{"compound": "Sc3TiRh4BiTe3", "space_group": "P-43m, no. 215", "system": "point defect H_i", "method": "the study of a defect (r2SCAN+rVV10, against HSE06's band edges)", "defect formation energy E_f (E_F at midgap, most favorable chemical potentials) [eV]": 1.80}